Computed values

formula; case; theory; net spin magnetic moment ms at defect charge +2 [μB]; net spin magnetic moment ms at defect charge +1 [μB]; net spin magnetic moment ms at defect charge 0 [μB]; net spin magnetic moment ms at defect charge -1 [μB]; net spin magnetic moment ms at defect charge -2 [μB]; net spin magnetic moment ms at defect charge -3 [μB]
m-HfO2; Lu_{Hf}–Ti_{Hf} complex; hybrid DFT (HSE06); 3; 2; 1; 0; 1; 2